| formula | symmetry | method | result |
|---|---|---|---|
| BaZn3Ga4 | P4/mmm | DFT (r2SCAN) | permittivity at 633 nm (ε1) -6.0; permittivity at 633 nm (ε2) 17 |
| tetragonal Sn2AgPtBa | P4/nmm | DFT (r2SCAN) | states at the Fermi level 0.45 per eV per atom |